Computed values

At the r2SCAN on HSE06 geometries level, C_B–V_N in h-boron nitride (measured host lattice constants, roughly C2v-symmetric defect with q = +1 and spin quantum number 1/2) shows a total spin population on the B atoms of 0.36 electrons, a total spin population on the C atoms of 0.58 electrons and a total spin population on the N atoms of 0.06 electrons.